Calculated properties

Formula & System & Theory & Remark & Bond cleavage energy at 0 K [eV] \\
\hline
the gas-phase dissociation InCl(PH3) → In(PH3) + Cl & - & CCSD(T)//ωB97X-D3(BJ) & not checked against measurements & 4.48 \\
gas-phase dissociation Hacac → acac + H & parent molecule: acetylacetone (enol), acac: the neutral radical of the acetylacetonato ligand & r2SCAN-D4//ωB97X-D3(BJ) & not checked against measurements & 3.97 \\
removal of one fluorine atom from an isolated RuOF molecule to leave RuO & - & B2GP-PLYP-D3(BJ)//ωB97X-D3(BJ) & not checked against measurements; a ground state's spin is unsure; spin-contaminated & 4.66 \\
gas-phase dissociation Rh(EtCp)(CO) → Rh(EtCp) + CO & - & PBE0-D3(BJ)//ωB97X-D3(BJ) & not checked against measurements; a ground state's spin is unsure & 2.12 \\
gas-phase dissociation HfEt → Hf + C2H5 & - & PBE0-D3(BJ)//ωB97X-D3(BJ) & not checked against measurements; an atom's spin-orbit lowering may be too small & 2.70 \\
gas-phase dissociation PtMe2(cod) → PtMe2 + cod & cod: 1,5-cyclooctadiene & r2SCAN-D4//ωB97X-D3(BJ) & not checked against measurements & 2.63 \\
removal of one chlorine atom from an isolated SiFClI molecule to leave SiFI & - & PBE0-D3(BJ)//ωB97X-D3(BJ) & not checked against measurements & 3.00 \\
gas-phase dissociation InMeCl2 → InMeCl + Cl & - & B2GP-PLYP-D3(BJ)//ωB97X-D3(BJ) & not checked against measurements & 3.88 \\
gas-phase dissociation AlBr3(thf) → AlBr2(thf) + Br & thf: tetrahydrofuran & r2SCAN-D4//ωB97X-D3(BJ) & not checked against measurements & 4.50 \\
removal of one chlorine atom from an isolated TaCl2Br3 molecule to leave TaClBr3 & - & ωB97M-V//ωB97X-D3(BJ) & not checked against measurements & 3.42 \\
the gas-phase dissociation RhH2F → RhHF + H & - & CCSD(T)//ωB97X-D3(BJ) & not checked against measurements; a species has a lower, rearranged form & 2.83 \\
gas-phase dissociation InH(OtBu) → In(OtBu) + H & - & PBE0-D3(BJ)//ωB97X-D3(BJ) & not checked against measurements & 0.89 \\
scission of a free N2H2 molecule yielding two separate NH fragments & parent molecule: diazene & B2GP-PLYP-D3(BJ)//ωB97X-D3(BJ) & not checked against measurements & 5.04 \\
removal of one oxygen atom from an isolated MoOBr molecule to leave MoBr & - & ωB97M-V//ωB97X-D3(BJ) & not checked against measurements & 5.99 \\
the gas-phase dissociation GeMe(NH2)2 → Ge(NH2)2 + CH3 & - & ωB97M-V//ωB97X-D3(BJ) & not checked against measurements & 0.98 \\
gas-phase dissociation C2HF3 → CHF=CF + F & parent molecule: trifluoroethylene & CCSD(T)//ωB97X-D3(BJ) & not checked against measurements & 5.45 \\
the gas-phase dissociation YH(OMe)2 → Y(OMe)2 + H & - & CCSD(T)//ωB97X-D3(BJ) & not checked against measurements & 2.93 \\
the gas-phase dissociation AlH(OH)2 → AlH(OH) + OH & - & B2GP-PLYP-D3(BJ)//ωB97X-D3(BJ) & not checked against measurements & 5.52 \\
removal of one chlorine atom from an isolated CaCl2 molecule to leave CaCl & - & ωB97M-V//ωB97X-D3(BJ) & not checked against measurements & 5.02 \\
gas-phase dissociation Si(OH)2(OEt) → Si(OH)(OEt) + OH & - & r2SCAN-D4//ωB97X-D3(BJ) & not checked against measurements & 3.58 \\
cleavage of the HfF3–NH2 bond in gas-phase HfF3(NH2) & - & B2GP-PLYP-D3(BJ)//ωB97X-D3(BJ) & not checked against measurements & 4.63 \\
the gas-phase dissociation Ni(dmamp)2 → Ni(dmamp) + dmamp & dmamp: 1-dimethylamino-2-methyl-2-propoxo & B2GP-PLYP-D3(BJ)//ωB97X-D3(BJ) & not checked against measurements; the double hybrid and the other functionals disagree; spin-contaminated; an electronic state is unsure & 5.42 \\
the gas-phase dissociation Ni(OH)(acac) → Ni(OH) + acac & acac: acetylacetonato & B2GP-PLYP-D3(BJ)//ωB97X-D3(BJ) & not checked against measurements; spin-contaminated; an electronic state is unsure & 4.70 \\
gas-phase dissociation MoO2Cl(NMe2) → MoOCl(NMe2) + O & - & PBE0-D3(BJ)//ωB97X-D3(BJ) & not checked against measurements; a ground state's spin is unsure & 6.36 \\
gas-phase dissociation InMe3(py) → InMe2(py) + CH3 & py: pyridine & PBE0-D3(BJ)//ωB97X-D3(BJ) & not checked against measurements & 2.71 \\
cleavage of the WCl2–OH bond in gas-phase WCl2(OH) & - & B2GP-PLYP-D3(BJ)//ωB97X-D3(BJ) & not checked against measurements; a ground state's spin is unsure & 4.91 \\
removal of one hydrogen atom from an isolated O2CH molecule to leave CO2 & parent molecule: the neutral radical of the formato ligand & r2SCAN-D4//ωB97X-D3(BJ) & not checked against measurements & -0.32 \\
gas-phase dissociation Mg(vinyl)Cl → Mg(vinyl) + Cl & - & ωB97M-V//ωB97X-D3(BJ) & not checked against measurements & 4.95 \\
gas-phase dissociation BH2(OMe) → BH(OMe) + H & - & PBE0-D3(BJ)//ωB97X-D3(BJ) & not checked against measurements & 4.25 \\
gas-phase dissociation tBuCHO → tBu + HCO & parent molecule: 2,2-dimethylpropanal & CCSD(T)//ωB97X-D3(BJ) & not checked against measurements & 3.45 \\
gas-phase dissociation SnMe3F → SnMe3 + F & - & r2SCAN-D4//ωB97X-D3(BJ) & not checked against measurements & 5.28 \\
removal of one chlorine atom from an isolated COCl2 molecule to leave ClCO & - & CCSD(T)//ωB97X-D3(BJ) & not checked against measurements & 3.21 \\